RbPb2PuCl8 in P-1; r²SCAN+U; E_form -1.8 eV/atom
Ti4CoCu in #123; r2SCAN; E_form -0.2 eV/atom
C14H14N4S4 in #15; r²SCAN+rVV10; E_form 0.0 eV/atom
Mn2Te3 in #193; r2SCAN; E_form -0.4 eV/atom
Ti3CrRh2 in #65; r2SCAN; E_form -0.6 eV/atom
LaNi4Au in P-6m2; r2SCAN; E_form -0.3 eV/atom
Ba3Rh2In3 in #63; r2SCAN; E_form -0.5 eV/atom
TlY3O6 in #148; r2SCAN; E_form -3.1 eV/atom
C12H8Cu3N14O6 in #2; r²SCAN+rVV10; E_form 0.0 eV/atom
TiPd9In2 in #123; r2SCAN; E_form -0.6 eV/atom
CePaS4 in #141; r2SCAN; E_form -2.1 eV/atom
SrMgRh in #62; r2SCAN; E_form -0.3 eV/atom
C8H8CuN2O6 in #14; r²SCAN+rVV10; E_form -0.5 eV/atom
NbZn15 in #187; r2SCAN; E_form 0.0 eV/atom
C22H8F8 in #2; r²SCAN+rVV10; E_form -0.3 eV/atom
RaSiH6 in #166; r2SCAN; E_form -0.3 eV/atom